Relaxed structures from a DFT study of Mn on B's site at the P core of the 30° Shockley partial in BP (F-43m)

They can include metastable forms and reference structures, such as a clean host or a free molecule. Learned potentials proposed many of the starting structures, and made any amorphous part.

The defect in the dipole's cell (B287MnP288, charge -2, net moment 4 μB), relaxed in r2SCAN:
576
Lattice="17.1489 -15.7539 0.7958 16.2748 15.7539 -0.6512 0 0 12.8304" pbc="T T T"
B 10.037 5.61 -0.214
P 10.033 7.575 -0.243
B 11.894 8.215 -0.151
B 22.998 8.201 -0.195
P 13.773 4.905 -0.093
P 19.338 4.912 -0.079
B 15.626 5.561 -0.075
B 21.175 5.577 -0.123
P 15.611 7.526 -0.091
P 21.159 7.532 -0.134
B 17.464 8.178 -0.088
P 17.472 10.141 -0.069
P 11.904 10.18 -0.135
B 13.774 10.816 -0.076
B 19.323 10.793 -0.088
P 11.982 2.267 -0.037
P 17.549 2.289 -0.006
Mn 7.927 2.858 0.036
B 13.826 2.938 -0.033
B 19.381 2.951 -0.035
P 13.818 12.779 -0.015
P 19.357 12.755 -0.039
B 15.688 13.432 0.008
P 15.798 -0.334 0.095
B 12.09 0.3 0.108
B 17.625 0.324 0.072
B 21.469 -2.277 0.213
P 10.263 -0.373 0.171
B 10.352 -2.334 0.252
P 23.416 -5.541 0.359
B 8.566 -4.967 0.385
B 25.289 -4.86 0.448
P 8.537 -3.02 0.38
P 25.292 -2.857 0.407
P 6.722 -5.612 0.47
B 4.929 -2.356 0.576
B 27.209 -2.251 0.728
P 5.023 -0.381 0.696
B 3.21 0.313 0.759
P 32.954 -0.336 0.92
P 3.363 2.293 0.935
B 31.142 0.335 0.966
B 5.272 2.932 0.98
P 27.363 -0.282 1.087
P 5.315 4.916 1.07
B 27.598 3.023 1.226
B 7.189 5.591 1.249
P 27.619 4.964 1.255
B 9.073 8.222 1.325
P 25.767 2.396 1.41
P 10.97 4.894 1.437
B 23.936 5.612 1.373
P 23.926 7.553 1.379
B 22.142 2.97 1.507
P 16.564 4.906 1.538
P 22.107 4.929 1.467
B 12.829 5.561 1.492
B 18.408 5.562 1.525
P 12.819 7.536 1.469
P 18.39 7.522 1.512
B 14.681 8.184 1.509
B 20.234 8.176 1.483
P 20.236 10.131 1.5
P 14.693 10.152 1.529
B 16.553 10.802 1.544
B 20.406 0.335 1.646
P 9.339 2.105 1.617
P 14.775 2.283 1.598
P 20.319 2.299 1.569
B 11.094 2.913 1.569
B 16.613 2.942 1.587
P 16.594 12.768 1.598
B 18.451 13.424 1.589
P 14.963 -13.434 1.748
B 16.818 -12.773 1.737
P 13.035 -0.347 1.722
P 18.577 -0.329 1.678
P 24.074 -0.273 1.669
B 14.864 0.318 1.688
P 16.866 -10.809 1.798
B 18.728 -10.156 1.812
P 18.745 -8.188 1.841
B 15.036 -7.53 1.841
P 15.02 -5.571 1.834
B 16.866 -4.914 1.822
P 16.823 -2.951 1.78
B 13.111 -2.31 1.796
B 18.666 -2.293 1.776
B 9.366 0.203 1.819
B 13.186 -10.14 1.85
P 13.191 -8.186 1.87
B 20.608 -7.534 1.881
P 20.601 -5.563 1.869
B 11.321 -4.938 1.888
B 22.46 -4.895 1.929
P 11.282 -2.979 1.855
P 22.429 -2.924 1.864
B 24.282 -2.229 1.922
P 24.347 -8.185 2.036
B 9.5 -7.558 1.962
P 9.487 -5.613 1.968
B 7.64 -2.414 2.033
B 25.76 0.537 1.986
P 26.234 -5.543 2.098
B 5.803 -4.977 2.103
P 5.817 -3.033 2.143
B 28.118 -4.916 2.253
P 28.153 -2.945 2.32
B 5.96 0.295 2.311
B 30.054 -2.312 2.392
P 7.674 -0.528 2.377
P 2.271 -0.341 2.353
B 0.448 0.328 2.403
P 30.237 -0.333 2.555
B 28.46 0.338 2.633
P 6.222 2.243 2.603
P 28.51 2.331 2.773
P 8.145 4.862 2.893
B 26.699 5.618 2.879
B 8.164 2.848 2.967
B 24.838 3.117 2.977
P 24.841 5.017 2.972
B 10.013 5.548 2.998
P 10.008 7.539 2.963
B 23.004 8.179 3.014
P 23.056 2.336 3.115
P 13.779 4.904 3.118
P 19.342 4.909 3.128
B 15.629 5.562 3.133
B 21.18 5.57 3.084
P 15.612 7.526 3.117
P 21.161 7.525 3.074
B 11.879 8.191 3.057
B 17.464 8.179 3.119
P 17.472 10.143 3.138
P 11.892 10.169 3.075
B 13.766 10.809 3.134
B 19.323 10.795 3.12
B 23.09 0.357 3.219
P 12.026 2.264 3.193
P 17.555 2.288 3.202
B 13.853 2.937 3.197
B 19.388 2.948 3.173
P 13.808 12.776 3.197
P 19.355 12.761 3.169
B 15.68 13.43 3.219
P 17.723 -13.441 3.325
B 19.597 -12.782 3.343
P 15.812 -0.334 3.3
P 21.304 -0.314 3.284
B 12.117 0.292 3.332
B 17.643 0.324 3.277
B 14.069 -12.762 3.378
P 14.101 -10.802 3.432
P 19.653 -10.816 3.412
B 15.95 -10.148 3.413
P 15.961 -8.186 3.439
B 17.814 -7.532 3.441
P 17.802 -5.568 3.434
B 14.091 -4.921 3.439
P 14.05 -2.96 3.401
P 19.613 -2.948 3.403
B 15.886 -2.299 3.374
B 21.457 -2.276 3.424
P 10.3 -0.413 3.418
B 21.531 -10.172 3.467
P 10.427 -8.198 3.545
P 21.547 -8.191 3.498
B 12.267 -7.537 3.486
P 12.253 -5.584 3.481
B 19.654 -4.912 3.453
B 10.365 -2.363 3.485
B 23.413 -7.519 3.601
P 23.417 -5.538 3.57
B 8.576 -4.998 3.607
P 8.55 -3.061 3.606
P 25.304 -2.869 3.609
P 6.726 -5.629 3.681
B 25.294 -4.864 3.655
B 4.927 -2.34 3.779
B 27.232 -2.263 3.918
P 5.008 -0.349 3.896
B 25.796 0.533 3.872
B 3.199 0.321 3.974
P 32.937 -0.336 4.145
P 3.37 2.302 4.14
P 27.472 -0.296 4.186
B 31.117 0.334 4.196
B 5.275 2.948 4.202
P 5.311 4.917 4.289
B 27.611 3.029 4.402
B 7.195 5.545 4.449
P 25.791 2.391 4.474
P 27.624 4.966 4.452
B 9.069 8.213 4.532
P 10.963 4.889 4.642
B 23.935 5.608 4.608
P 23.927 7.547 4.606
P 9.137 2.214 4.681
B 11.007 2.912 4.725
B 22.138 2.97 4.725
P 16.567 4.906 4.746
P 22.105 4.927 4.684
B 12.826 5.556 4.698
B 18.409 5.562 4.732
P 12.815 7.528 4.676
P 18.389 7.521 4.718
B 14.678 8.179 4.715
B 20.233 8.173 4.689
P 14.691 10.146 4.735
P 20.232 10.127 4.706
P 24.179 -0.267 4.765
P 14.79 2.284 4.812
P 20.316 2.298 4.786
B 16.623 2.943 4.801
B 16.551 10.799 4.751
P 16.59 12.764 4.804
B 18.444 13.424 4.794
B 16.815 -12.773 4.946
P 13.064 -0.349 4.929
P 18.57 -0.329 4.903
B 14.883 0.318 4.897
B 20.391 0.334 4.876
P 14.957 -13.435 4.96
P 16.865 -10.808 5.005
B 18.728 -10.154 5.019
P 18.745 -8.186 5.048
B 15.036 -7.53 5.048
P 15.021 -5.571 5.042
B 16.866 -4.914 5.03
P 16.823 -2.952 4.989
B 13.124 -2.315 5.006
B 18.664 -2.293 4.986
B 9.314 0.262 4.998
B 13.188 -10.138 5.053
P 13.193 -8.186 5.077
B 20.609 -7.533 5.088
P 20.604 -5.56 5.075
B 11.33 -4.953 5.101
B 22.465 -4.888 5.136
P 11.3 -2.998 5.068
P 22.439 -2.914 5.069
B 24.305 -2.222 5.113
P 24.354 -8.211 5.23
B 9.507 -7.578 5.173
P 9.502 -5.644 5.176
P 26.229 -5.547 5.306
B 5.797 -4.984 5.306
P 5.801 -3.039 5.348
B 7.636 -2.451 5.253
B 28.109 -4.916 5.465
P 28.142 -2.939 5.536
B 5.917 0.302 5.528
B 30.036 -2.308 5.606
P 7.633 -0.551 5.593
P 2.259 -0.341 5.557
B 0.451 0.329 5.605
P 30.149 -0.324 5.787
P 6.191 2.261 5.826
B 28.308 0.361 5.869
P 28.462 2.338 5.984
P 8.129 4.866 6.11
B 26.709 5.597 6.088
B 8.126 2.867 6.171
B 24.902 2.962 6.177
P 24.874 4.932 6.175
B 10.005 5.545 6.205
P 10.005 7.535 6.17
B 22.998 8.189 6.219
P 23.082 2.316 6.317
P 13.774 4.906 6.323
P 19.339 4.911 6.337
B 15.627 5.56 6.34
B 21.175 5.573 6.292
P 15.61 7.525 6.324
P 21.159 7.526 6.281
B 11.877 8.187 6.262
B 17.462 8.177 6.327
P 17.468 10.14 6.346
P 11.892 10.163 6.28
B 13.766 10.805 6.338
B 19.318 10.791 6.326
B 23.225 0.361 6.401
P 11.977 2.27 6.372
P 17.554 2.289 6.414
B 13.825 2.94 6.386
B 19.384 2.951 6.384
P 13.809 12.772 6.399
P 19.342 12.754 6.374
B 15.678 13.428 6.421
P 17.725 -13.439 6.529
B 19.599 -12.777 6.546
P 15.808 -0.335 6.514
P 21.376 -0.314 6.472
B 12.135 0.307 6.516
B 17.632 0.324 6.49
B 14.043 -12.768 6.586
P 14.091 -10.805 6.64
P 19.65 -10.812 6.62
B 15.944 -10.15 6.619
P 15.959 -8.186 6.646
B 17.812 -7.531 6.648
P 17.802 -5.566 6.641
B 14.092 -4.924 6.65
P 14.053 -2.962 6.612
P 19.617 -2.943 6.609
B 15.886 -2.3 6.585
B 21.467 -2.274 6.628
P 10.332 -0.366 6.587
B 21.526 -10.168 6.68
P 21.545 -8.191 6.707
B 12.269 -7.546 6.697
P 12.256 -5.592 6.694
B 19.656 -4.91 6.66
B 10.368 -2.347 6.67
P 10.429 -8.215 6.756
B 23.416 -7.536 6.8
P 23.417 -5.545 6.773
B 8.585 -5.031 6.798
P 8.573 -3.114 6.795
P 25.291 -2.858 6.822
P 6.723 -5.628 6.883
B 25.288 -4.862 6.863
B 4.907 -2.348 6.982
B 27.208 -2.252 7.143
P 4.953 -0.35 7.102
B 3.158 0.326 7.181
P 32.939 -0.338 7.332
P 3.347 2.304 7.349
B 31.132 0.335 7.378
B 5.255 2.943 7.419
P 27.362 -0.282 7.502
P 5.301 4.917 7.502
B 27.598 3.022 7.643
P 27.62 4.962 7.673
B 7.185 5.552 7.662
B 9.068 8.213 7.737
P 25.767 2.396 7.827
P 10.961 4.897 7.848
B 23.937 5.608 7.789
P 23.928 7.547 7.795
P 9.135 2.232 7.872
B 10.998 2.925 7.93
B 22.144 2.968 7.923
P 22.108 4.927 7.883
B 12.825 5.559 7.905
B 18.408 5.561 7.94
P 12.814 7.531 7.884
P 18.389 7.521 7.926
B 14.677 8.181 7.923
B 20.233 8.173 7.896
P 14.688 10.148 7.943
P 20.233 10.127 7.912
P 14.768 2.285 8.013
P 20.321 2.298 7.986
B 16.611 2.944 8.004
P 16.564 4.906 7.953
B 16.548 10.798 7.959
P 16.584 12.764 8.012
B 18.436 13.42 8.001
B 16.803 -12.77 8.143
P 7.649 -0.555 8.088
P 13.048 -0.342 8.139
P 18.579 -0.329 8.096
P 24.074 -0.272 8.084
B 14.872 0.321 8.106
B 20.408 0.335 8.063
P 14.954 -13.434 8.157
P 16.861 -10.807 8.21
B 18.722 -10.15 8.224
B 16.867 -4.915 8.239
P 16.825 -2.952 8.198
B 13.119 -2.309 8.211
B 18.667 -2.293 8.192
B 9.369 0.284 8.159
B 13.186 -10.142 8.267
P 13.192 -8.189 8.288
P 18.741 -8.184 8.254
B 15.036 -7.532 8.257
B 20.604 -7.531 8.294
P 15.022 -5.572 8.252
P 20.599 -5.56 8.282
B 11.326 -4.944 8.303
B 22.458 -4.89 8.338
P 11.293 -2.982 8.271
P 22.428 -2.921 8.276
B 24.281 -2.229 8.336
P 24.349 -8.207 8.438
B 9.507 -7.577 8.378
P 9.5 -5.642 8.384
B 7.65 -2.456 8.394
B 25.76 0.537 8.402
P 26.231 -5.549 8.511
B 5.801 -4.985 8.509
P 5.808 -3.041 8.54
B 28.115 -4.921 8.667
P 28.151 -2.948 8.735
B 5.975 0.276 8.692
B 30.052 -2.314 8.808
P 2.236 -0.346 8.766
B 0.425 0.328 8.814
P 30.235 -0.334 8.971
B 28.459 0.337 9.05
P 6.186 2.242 9.018
P 28.51 2.331 9.19
P 8.124 4.876 9.316
B 26.7 5.618 9.3
B 8.111 2.872 9.378
B 24.84 3.117 9.394
P 24.841 5.018 9.389
B 10.004 5.55 9.413
P 10.004 7.541 9.378
B 23.004 8.18 9.426
P 23.058 2.336 9.531
P 13.772 4.907 9.53
P 19.342 4.91 9.543
B 15.626 5.56 9.547
B 21.18 5.571 9.499
P 15.61 7.525 9.531
P 21.161 7.525 9.488
B 11.877 8.191 9.472
B 17.462 8.176 9.533
P 11.891 10.169 9.49
B 13.766 10.808 9.55
B 19.318 10.789 9.532
B 23.091 0.357 9.636
P 11.961 2.276 9.583
P 17.554 2.289 9.617
B 13.815 2.942 9.594
B 19.387 2.949 9.588
P 17.469 10.139 9.552
P 19.347 12.749 9.576
P 13.808 12.776 9.613
B 15.679 13.429 9.636
P 17.697 -13.439 9.727
B 19.552 -12.776 9.738
P 15.809 -0.333 9.719
P 21.305 -0.314 9.7
B 12.096 0.31 9.724
B 17.641 0.325 9.694
B 14.069 -12.762 9.794
P 14.1 -10.802 9.849
P 19.638 -10.81 9.825
B 15.949 -10.148 9.829
P 14.049 -2.958 9.819
P 19.613 -2.947 9.819
B 15.885 -2.298 9.791
B 21.458 -2.276 9.839
P 10.277 -0.36 9.79
B 21.515 -10.162 9.886
P 15.961 -8.186 9.855
P 21.54 -8.184 9.911
B 12.268 -7.536 9.904
B 17.813 -7.531 9.857
P 12.252 -5.582 9.899
P 17.802 -5.568 9.85
B 14.09 -4.92 9.856
B 19.654 -4.912 9.869
B 10.355 -2.334 9.872
P 10.427 -8.198 9.967
B 23.406 -7.51 9.996
P 23.414 -5.533 9.972
B 8.577 -4.998 9.994
P 8.555 -3.061 9.99
P 25.304 -2.869 10.022
P 6.726 -5.627 10.089
B 25.292 -4.863 10.066
B 4.915 -2.366 10.175
B 27.232 -2.263 10.333
P 4.989 -0.394 10.279
B 25.797 0.533 10.289
B 3.183 0.311 10.359
P 3.305 2.299 10.512
P 27.473 -0.296 10.602
P 32.935 -0.337 10.564
B 31.116 0.333 10.614
B 5.162 2.94 10.554
P 5.295 4.918 10.697
B 27.613 3.029 10.82
B 7.172 5.615 10.836
P 25.792 2.391 10.892
P 27.624 4.967 10.871
B 9.069 8.225 10.944
B 23.935 5.614 11.024
P 23.925 7.555 11.023
P 9.132 2.215 11.065
B 22.139 2.971 11.141
P 10.963 4.907 11.058
P 22.105 4.93 11.099
B 12.827 5.562 11.112
B 18.407 5.562 11.146
P 12.818 7.535 11.092
P 18.389 7.522 11.133
B 14.681 8.182 11.13
B 20.233 8.176 11.103
P 20.234 10.13 11.119
P 24.18 -0.267 11.181
P 14.77 2.285 11.215
P 20.316 2.299 11.201
B 10.987 2.932 11.156
B 16.611 2.943 11.207
P 16.563 4.906 11.159
P 14.694 10.149 11.151
B 16.554 10.8 11.166
P 16.597 12.765 11.22
B 18.454 13.421 11.209
P 7.597 -0.531 11.3
P 13.032 -0.342 11.343
P 18.569 -0.329 11.318
B 14.862 0.32 11.308
B 20.391 0.334 11.292
P 14.956 -13.435 11.377
B 16.812 -12.774 11.363
P 16.862 -10.809 11.422
B 18.723 -10.153 11.436
B 16.865 -4.914 11.447
P 16.822 -2.951 11.406
B 13.11 -2.307 11.416
B 18.664 -2.293 11.402
B 9.32 0.276 11.384
B 13.189 -10.138 11.471
P 13.192 -8.185 11.494
P 18.743 -8.186 11.464
B 15.036 -7.53 11.465
B 20.606 -7.53 11.503
P 15.02 -5.57 11.459
P 20.603 -5.558 11.491
B 11.32 -4.936 11.509
B 22.465 -4.89 11.547
P 11.282 -2.977 11.475
P 22.44 -2.915 11.483
B 24.305 -2.222 11.528
P 24.337 -8.172 11.623
B 9.5 -7.557 11.59
P 9.488 -5.614 11.593
B 7.64 -2.417 11.607
P 26.23 -5.54 11.72
B 5.8 -4.977 11.717
P 5.812 -3.033 11.749
B 28.112 -4.91 11.88
B 5.911 0.216 11.901
P 28.144 -2.935 11.951
B 30.039 -2.306 12.023
P 2.279 -0.344 11.97
B 0.464 0.327 12.021
P 5.964 2.14 12.087
P 30.153 -0.323 12.206
B 28.31 0.361 12.286
P 28.466 2.338 12.401
P 8.152 5.075 12.47
B 26.706 5.606 12.503
B 24.901 2.964 12.592
P 24.873 4.936 12.591
P 23.082 2.316 12.732
B 23.225 0.361 12.816
P 17.727 -13.442 12.948
P 21.376 -0.316 12.887
B 14.048 -12.769 13.006
B 19.598 -12.784 12.96
P 19.649 -10.817 13.035
B 15.945 -10.151 13.037
P 14.043 -2.959 13.025
P 19.618 -2.944 13.025
B 15.88 -2.298 12.998
P 14.093 -10.805 13.057
B 21.523 -10.168 13.091
P 15.96 -8.187 13.062
P 21.544 -8.19 13.121
B 12.265 -7.538 13.11
B 17.814 -7.532 13.065
P 12.248 -5.582 13.105
P 17.803 -5.567 13.057
B 14.087 -4.92 13.063
B 19.657 -4.91 13.076
P 10.423 -8.201 13.171
B 23.413 -7.527 13.215
